DFT results

compound & symmetry & case & functional & remark & result \\
\hline
gas-phase reaction RuO4 + Si(NH2)(OSiH3)3 → RuO3(NHSi(OSiH3)3)(OH) & - & second reactant: a molecular model of an amino group on oxide; surface modeled: silicon oxynitride & r²SCAN-D4//ωB97X-D3(BJ) & not checked against measurements; spin-contaminated; part of the path wasn't followed, so the barrier may be higher & activation enthalpy ΔH‡ at 298 K for the singlet pathway from isolated reactants 102.6 kJ/mol \\
GaN:Se (P6_3mc, N_Se = 9.2×10²⁰ cm⁻³, substitutional on 2.08% of the N sublattice) & - & periodic array of neutral dopants, at the undoped r2SCAN lattice, no spin-orbit coupling & LAK on r²SCAN geometries & not checked against measurements & EF relative to the CB edge 1.116 eV \\
gas-phase ion-pair formation e⁻ + Mo(EtCp)(CO)2(NO) → Mo(CO)2(NO)⁺ + EtCp⁻ + e⁻ & - & - & PBE0-D3(BJ)//ωB97X-D3(BJ) & not checked against measurements & thermodynamic threshold (T = 0 K) 10.12 eV \\
hcp cobalt & #194 & S at a substitutional site (SCo) & DFT (PBEsol) & the same calculation in RPBE missed its lab check & relaxation volume 0.5 Å³; rate of change of formation energy with (001) in-plane biaxial tensile strain -15 meV/%; strain coefficient of the formation energy for uniaxial stress along [100], tension positive -5 meV/% \\